Computed values

HSE06 hybrid DFT predicts that Ba₂ZnO₂Br₂ [C2/m, no. 12] has an average distance from Br to its 12 nearest neighbors of 3.580 angstrom.